| Formula | Space group | Case | Functional | Result | measured |
|---|---|---|---|---|---|
| Ti3TlC | Pm-3m | - | r²SCAN | calculated E$_{gap}$ 0.00 eV | - |
| MgMnTiO4 | Imma | - | time-dependent r2SCAN | main EELS peak energy (TDDFT) 23.4 eV | - |
| Cd2SnSiP4 | I-4 | - | HSE | calculated minimum direct band gap 2.04 eV | - |
| MgHgTe2 | I-42d | temperature: 300 | Boltzmann equation in r2SCAN+rVV10 | average κ$_L$ at 300 K (BTE, r2SCAN) 0.71 W/m·K; smallest principal value of the lattice thermal conductivity tensor at 300 K from the Boltzmann transport equation with r²SCAN 0.70 W/m·K; lattice thermal conductivity anisotropy ratio κ$_{max}$/κ$_{min}$ at 300 K (BTE, r2SCAN) 1.03; mean phonon Γ/ω at 300 K (r2SCAN BTE) 4.93 %; relative coherence contribution to the lattice thermal conductivity at 300 K (BTE, r2SCAN) 12.10 % | - |
| tetragonal Ag$_2$CdSiS$_4$ | I$\bar{4}$2m | - | DD-RSH-CAM with spin-orbit coupling | calculated lowest direct band-to-band transition energy minus band gap in DD-RSH-CAM 0.18 eV | - |
| trigonal Rh$_2$Pt$_7$ | P$\bar{3}$1m | (2$\bar{1}$$\bar{1}$1) slab | r2SCAN+rVV10 | surface energy per unit area 2.17 J/m2 | - |
| corundum-type V$_2$O$_3$ | - | - | r²SCAN | density 5.02 g/cm³; decomposition energy ΔE$_d$ (compound minus competing phases) -38 meV/atom; crystal binding energy relative to isolated atoms 6.21 eV/atom | density = 4.87 g/cm³ (corundum, given as specific gravity), cohesive energy = 6.2 eV per atom (heat of atomization of crystalline solid) |
| hexagonal ZrCrAs$_2$ | P6$_3$mc | - | r²SCAN | density 6.55 g/cm³; decomposition energy ΔE$_d$ (compound minus competing phases) 50 meV/atom; crystal binding energy relative to isolated atoms 4.54 eV/atom; N(E$_F$) 0.30 per eV per atom | - |